Computed values

When As substituting for Si at the Σ5 (001) twist grain boundary in diamond-cubic Si (substituting on the most open Si site, charge +1, one solute atom per 1.48 nm²) is calculated with r2SCAN (remark: not checked against measurements; no finite-size charge correction), the E_seg vs. substitutional solute in bulk Si (E_seg < 0: segregation favored) is -0.07 eV.